compound; system; theory; ²⁷Al nuclear quadrupole coupling constant (NQCC) [MHz]; Voronoi spin population of the atom [electrons]
w-aluminum nitride; vacancy–B complex (v_{N}–B_{Al}), charge 0, spin 1/2, about Cs symmetry, nucleus: Al with 3 N at 1.90 to 1.92 Å, 3.34 Å from the atom with the most spin, mean of 2 alike; DD-PBE0 on HSE06 geometries; 5.85; 0.050